crystal, space group, system, method, remark, E_surf [J/m^2]
Mn3Fe, Immm, (110) surface, DFT (r2SCAN), -, 2.14
BFeNb (11-21) surface, "P-62m, #189", -, DFT (r2SCAN), -, 3.06
Fe2Ir3 (107) surface, "I4/mmm, #139", -, DFT (r2SCAN), -, 2.54
spinel Al2CdO4 (331) surface, "Fd-3m, #227", -, DFT (r2SCAN), may be polar, 1.62
Fe2Pt (111) surface, "Fd-3m, #227", -, DFT (r2SCAN), -, 2.17
Al2BeN4Si (100) surface, "Pmn21, #31", -, DFT (r2SCAN), -, 2.47
BeHg3S4 (114) surface, "I-42m, #121", -, DFT (r2SCAN), -, 0.36
TiMnSb, P4/nmm, (001) surface, DFT (r2SCAN), -, 0.68